{"compound": "Sc3GaAlN5", "space_group": "I4mm, No. 107", "method": "mBJ", "electron band mass [m_0]": 0.38}
{"compound": "In3AlN4", "space_group": "Pm", "system": "+1.5% biaxial strain in the (100) plane", "method": "PBE+D3", "electron band mass [m_0]": 0.08}
{"compound": "TeGeO4", "space_group": "Cmmm, No. 65", "method": "GGA-PBE", "electron band mass [m_0]": 0.85}
{"compound": "Cd4S2SeTe", "space_group": "Cm", "method": "MS2", "electron band mass [m_0]": 0.11}
{"compound": "Ge2SSe", "space_group": "P21/m, No. 11", "system": "under uniaxial strain of -2.4% in the [100] direction, other dimensions fixed", "method": "GLLB-SC", "electron band mass [m_0]": 0.26}
{"compound": "GeSi15", "space_group": "Amm2, No. 38", "system": "+1% (010) biaxial strain", "method": "GGA-PBEsol", "remark": "doubtful", "electron band mass [m_0]": 0.44}
{"compound": "zincblende AlP", "method": "PBE+D3", "electron band mass [m_0]": 0.32}
{"compound": "SiCO4", "space_group": "P21", "method": "GGA-PBE", "electron band mass [m_0]": 0.57}
{"compound": "Ge3Si11", "space_group": "Imm2, No. 44", "system": "[100] axis strained uniaxially by -1.5%", "method": "GGA-PBE", "remark": "doubtful", "electron band mass [m_0]": 0.28}
{"compound": "GaAlN2", "space_group": "P3m1", "system": "-1.5% biaxial strain in the (0001) plane", "method": "GGA-PBEsol", "electron band mass [m_0]": 0.25}
{"compound": "corundum-type Mg4Ta2O9", "space_group": "P-3c1, No. 165", "method": "GGA-PBEsol", "electron band mass [m_0]": 1.11}
{"compound": "Li2AsPS6", "space_group": "Cm, No. 8", "method": "PBE+SOC", "electron band mass [m_0]": 2.50}
{"compound": "Mg2Zn2TeSe3", "space_group": "Fmm2, No. 42", "system": "+0.75% (001) biaxial strain", "method": "GGA-PBE", "electron band mass [m_0]": 0.14}
{"compound": "Y2InGaO6", "space_group": "R3, No. 146", "system": "P = 12 GPa", "method": "LAK", "electron band mass [m_0]": 0.39}
{"compound": "HgTe", "space_group": "P3221", "method": "GLLB-SC", "electron band mass [m_0]": 0.42, "measured": "HgTe (F-43m): electron mass = 0.031 m_e (from low-temperature measurements)"}
{"compound": "Zn2SiO4 phase II", "method": "r²SCAN", "electron band mass [m_0]": 0.35}
{"compound": "SnSiO4", "space_group": "R-3m", "method": "GGA-PBE", "electron band mass [m_0]": 0.53}
{"compound": "Al3AsSb2", "space_group": "Imm2, No. 44", "method": "GGA-PBE", "remark": "doubtful", "electron band mass [m_0]": 0.10}
{"compound": "ZrSn2S5Se", "space_group": "P3m1, No. 156", "method": "r²SCAN", "electron band mass [m_0]": 0.64}
{"compound": "CdZnS2", "space_group": "P3m1, No. 156", "method": "GGA-PBE", "electron band mass [m_0]": 0.14}
{"compound": "Mg6S4TeSe", "space_group": "P3, No. 143", "method": "GGA-PBEsol", "electron band mass [m_0]": 0.23}
{"compound": "Ba2SrHf3O9", "space_group": "Cmmm, No. 65", "method": "GGA-PBEsol", "electron band mass [m_0]": 0.46}
{"compound": "In3Al2Sb5", "space_group": "C2, No. 5", "method": "PBE+D3(BJ)", "electron band mass [m_0]": 0.02}
{"compound": "SiF4", "space_group": "I4/mmm, No. 139", "system": "P = 2 GPa", "method": "PBE+D3(BJ)", "electron band mass [m_0]": 0.63}